DFT results

HSE06 gives a Pt substitutional on Al (PtAl) in sapphire (Al₂O₃) (charge -1, spin 1, about C3 symmetry, nucleus: Pt with 6 O at 2.09 to 2.22 Å, part of the defect and with the most spin) (remark: transition-metal guests' couplings missed their lab check; the orbital term is left out, and may be large) an axial hyperfine parameter b for platinum-195 (defined by A∥ = a + 2b) of -24.9 MHz. HSE06 gives Pt on Al's site in wurtzite AlN (P63mc) (charge +2, spin 1/2, about Cs symmetry, nucleus: Pt with 4 N at 1.97 to 2.03 Å, part of the defect and with the most spin) (remark: transition-metal guests' couplings missed their lab check; the orbital term is left out, and may be large) an axial hyperfine parameter b for platinum-195 (defined by A∥ = a + 2b) of 288 MHz.